First-principles data

r2SCAN+rVV10 predicts that the band of the rock of CH2 bonded to C and Zn (one mode per cell) at the reacting site before the step ZnEt* → Zn* + Et* (earlier: ZnEt2 dissociates at its bond to Et) on clean Ru(0001) (1.0 nm² supercell) (remark: not checked against measurements) has an infrared band strength per cell for out-of-plane polarisation of 0.0 km/mol.

DFT (PBEsol) predicts that the band of the symmetric N-H stretch of weakly hydrogen-bonded NH2 bonded to Si (one mode per cell) at the reacting site after the step N-H* + Hf(NMe2)4 → N-Hf(NMe2)3* + HNMe2 on β-Si3N4(0001) with surface densities of 6.0 nm⁻² for NH2 and 6.0 nm⁻² for NH (1.5 nm² supercell) (remark: not checked against measurements; the product may have lower forms) has an infrared band strength per cell for out-of-plane polarisation of 7.1 km/mol.

DFT (PBEsol) predicts that the band of the O-H stretch of hydrogen-bonded OH bonded to two Al and Ru (the higher in wavenumber of 2 such; one mode per cell) at the reacting site after the step O-H* + RuCp2 → O-Ru(C5H5)* + CpH on surface-hydroxylated α-Al2O3(0001) with bridge-bonded OH at an areal density of 15.3 nm⁻² (1.4 nm² supercell) (remark: not checked against measurements; the product may have lower forms; rough, from few k-points) has an integrated IR absorption intensity per cell, summed over both in-plane polarisations of 690 km/mol.

rev-vdW-DF2 predicts that the band of the antisymmetric deformation of CH3 bonded to O (6 modes per cell) at the reacting site before the step O-Hf(OMe)3* + H2O → O-Hf(OH)(OMe)2* + MeOH (earlier: Hf(OMe)4 monomer binds at O-H and loses OMe as MeOH) on α-cristobalite SiO2(101) with 4.9 single silanols per nm² (1.6 nm² cell) (remark: not checked against measurements) has an infrared band strength per cell for out-of-plane polarisation of 9.0 km/mol.

DFT (PBEsol) gives the band of the rock of SiH3 bonded to Si (one mode per cell) at the reacting site after the step Si2H6(g) → Si2H5* + H* (at the two atoms of one dimer (bare Si and bare C)) on clean Si(001)-(2×1) surface (2.4 nm² supercell) (remark: not checked against measurements; the product may have lower forms; rough, from few k-points) an integrated IR absorption intensity per cell, summed over both in-plane polarisations of 12 km/mol.

DFT (PBEsol) gives the band of the bend of OH bonded to Al and Zn (mixed with the bend of OH bonded to two Zn; the higher in wavenumber of 2 such; one mode per cell) at the reacting site after the step O-AlCl2* + H2O → O-AlCl(OH)* + HCl (earlier: AlCl3 monomer binds at O-H and loses Cl as HCl) on amorphous InGaZnO4 with 6.9 OH per nm² (1.2 nm² cell) (remark: not checked against measurements; one small patch, and a learned potential made the glass; the product may have lower forms; rough, from few k-points) an integrated IR absorption intensity per cell, summed over both in-plane polarisations of 380 km/mol.

DFT (PBEsol) gives the band of the skeletal bend at B bonded to two F and two Rh (mixed with the symmetric B-F stretch of F bonded to B; the higher in wavenumber of 2 such; one mode per cell) at the reacting site before the step F* + BF2* → BF3 (earlier: BF3 dissociates at its bond to F) on clean Rh(111) (1.0 nm² supercell) (remark: not checked against measurements) an infrared band strength per cell for out-of-plane polarisation of 13 km/mol.

r2SCAN+rVV10 predicts that the band of the C-C stretch of CH bonded to two C and Hf (the lower in wavenumber of 2 such; 2 modes per cell) at the reacting site after the step O-H* + HfCp2Cl2 → O-Hf(C5H5)2Cl* + HCl on OH-covered monoclinic HfO2(-111) (2.3 terminal OH nm⁻², 2.3 bridging OH nm⁻²) (1.3 nm² supercell) (remark: not checked against measurements; the product may have lower forms) has an infrared band strength per cell for out-of-plane polarisation of 0.3 km/mol.

r2SCAN+rVV10 predicts that the band of the Mo-S stretch of S bonded to Mo and Zn (one mode per cell) at the reacting site after the step S-H* + MoO2Cl2 → S-MoO2Cl* + HCl on ZnS(110) (B3 structure) with a partially dissociated H2S layer (1:1 with surface Zn, one-third present as SH + H) (1.2 nm² supercell) (remark: not checked against measurements; the product may have lower forms) has an infrared band strength per cell for out-of-plane polarisation of 24 km/mol.